Calculated properties

Mg2InSn2 (P4/mbm) by DFT-r2SCAN (remark: metallic, and in good metals electrons carry most of the heat) -> B/G 4.34, longitudinal sound velocity 3.36 km s⁻¹, transverse sound velocity 1.41 km s⁻¹, mean acoustic wave velocity 1.60 km s⁻¹, Debye temperature 163 K, minimum lattice thermal conductivity 0.40 W/mK
LiRuO4 (Cmcm) by DFT-r2SCAN -> Ru magnetic moment 0.40 μ_B
KPaAs2 (R-3m) by r2SCAN+rVV10 shifted to the HSE06 gap -> theoretical onset energy in excess of the band gap Eg 0.09 eV, direct-transition absorption onset at α = 10 × 10⁴ cm⁻¹ 2.15 eV, linear absorption coefficient (direct transitions, 589 nm) 3.8 per μm, ideal PCE at 0.5 μm absorber thickness (direct transitions only) 21.1 %
Cs2RbAlH6 (Fm-3m) by DFT-HSE06 -> theoretical VBM–CBM gap 3.9 eV